ScLuGe2 (Amm2, no. 38) by MS-B86bl → density of states N(E) averaged over approximately EF ± 0.2 eV 0.454 states/eV per atom, average vF 5.089 10⁵ m/s
AlCd4Ir4B (C2/m, no. 12) by BEEF-vdW → density of states N(E) averaged over approximately EF ± 0.2 eV 0.404 states/eV per atom
MoVN (P4/nmm, no. 129), with the lattice vectors of TaMoN by HISS+SOC → density of states N(E) averaged over approximately EF ± 0.2 eV 0.453 states/eV per atom
AlAu2Zn (P6_3/mmc, no. 194) by r2SCAN+SOC → density of states N(E) averaged over approximately EF ± 0.2 eV 0.192 states/eV per atom